{"compound": "La2PtAl3", "space_group": "No. 194", "method": "DFT-r2SCAN", "interband contribution to ε2 at 0.5 eV": 57, "interband contribution to ε2 at 0.75 eV": 49, "interband contribution to ε2 at 1 eV": 34, "interband contribution to ε2 at 1.25 eV": 30, "interband contribution to ε2 at 1.5 eV": 23, "interband contribution to ε2 at 2 eV": 25}